Calculated properties

transition-state theory on ωB97M-V//r2SCAN+rVV10 gives the reaction O-[C3H9Si]* + ZnEt2 → O-ZnEt* + [C3H9Si]Et (ZnEt2 = diethylzinc) at a full inhibitor layer of (dimethylamino)trimethylsilane (bound by SiMe3(NMe2) + H* → SiC3H9* + C2H7N; 2.8 per nm²), less one molecule per cell, on a-SiO2 slab with 4.1 surface OH per nm² (1.45 nm² supercell, gas pressure 10 Pa) (remark: not checked against measurements; one patch of a glass that a learned potential made; the slab has a lower form; with estimated vibrations) a log10(k/s⁻¹) from the adsorbed state at 250 °C of -8.8. transition-state theory on optB88-vdW//r2SCAN+rVV10 predicts that the reaction Ru(PhEt)(Et-chd) → Ru(PhEt)* + Et-chd* (Ru(PhEt)(Et-chd) = (1-ethyl-1,4-cyclohexadiene)(ethylbenzene)ruthenium) at a full inhibitor layer of acetylacetone (enol) (bound by Hacac → C5H7O2* + ½ H2; 2.5 per nm²), less one molecule per cell, on clean Ru(0001) (1.57 nm² supercell, gas pressure 10 Pa) (remark: not checked against measurements; from a constrained structure, not a true saddle; the inhibitors move aside, over an unknown barrier; with estimated vibrations) has a log10(k/s⁻¹) from the adsorbed state at 250 °C of -11.3. transition-state theory on HSE06-D3(BJ)//r2SCAN+rVV10 gives the reaction N-H* + HfCp2Cl2 → N-Hf(C5H5)2Cl* + HCl (HfCp2Cl2 = dichlorobis(cyclopentadienyl)hafnium) at a full inhibitor layer of acetic acid (bound by AcOH + NH2* → C2H3O2* + NH3; 4.3 per nm²), less one molecule per cell, on amorphous Si3N4 with 4.3 NH2 and 4.3 NH per nm² (1.16 nm² cell, gas at 10 Pa) (remark: not checked against measurements; its edge-sharing tetrahedra may be unusually reactive; one patch of a glass that a learned potential made; the slab has a lower form; with estimated vibrations) a log10(k/s⁻¹) from the adsorbed state at 250 °C of -18.4. transition-state theory on rev-vdW-DF2//r2SCAN+rVV10 gives the reaction CoCp(CO)2 → C7H4CoO2* + H* (by C-H scission; CoCp(CO)2 = dicarbonyl(cyclopentadienyl)cobalt) on clean W(110) (1.13 nm² supercell, gas pressure 10 Pa) (remark: this method missed its lab check on sticking probabilities; the adsorbed molecule has a nearly broken bond; with estimated vibrations) a log10(k/s⁻¹) from the adsorbed state at 250 °C of 3.4. transition-state theory on ωB97M-V//r2SCAN+rVV10 gives the reaction [C6H4N3]* + MoO2Cl2 → Cl* + [C6H4N3]MoO2Cl at a full inhibitor layer of benzotriazole (bound by benzotriazole + OH* → C6H4N3* + H2O; 3.6 per nm²), less one molecule per cell, on a-Al2O3 slab with 7.2 surface OH per nm² (1.11 nm² supercell, gas pressure 10 Pa) (remark: not checked against measurements; from a constrained structure, not a true saddle; one patch of a glass that a learned potential made; the slab has a lower form; with estimated vibrations) a log10(k/s⁻¹) from the adsorbed state at 400 °C of -0.9. transition-state theory on ωB97M-V//r2SCAN+rVV10 predicts that the reaction MoO2Cl2 → MoO2Cl* + Cl* at a full inhibitor layer of trimethoxy(propyl)silane (bound by Si(nPr)(OMe)3 + H* → SiC5H13O2* + CH4O; 2.5 per nm²), less one molecule per cell, on a-HfO2 slab with 6.7 surface OH per nm² (1.19 nm² supercell, gas pressure 10 Pa) (remark: not checked against measurements; from a constrained structure, not a true saddle; one patch of a glass that a learned potential made; with estimated vibrations) has a log10(k/s⁻¹) from the adsorbed state at 400 °C of 10.2.